We ran HSE06 on a substitutional cadmium impurity at the germanium site (Cd_Ge) in triclinic Ge4Se3S (P-1) (ordered alloy, 2i site coordinated by 1 S and 2 Se, mean distance 2.53 Å) and found that its nearest-neighbor Cd-S distance (charge state 0) is 2.55 Å, its off-center displacement of Cd (charge state 0) is 0.08 Å, its nearest-neighbor Cd-S distance (charge state -2) is 2.72 Å and its off-center displacement of Cd (charge state -2) is 0.31 Å.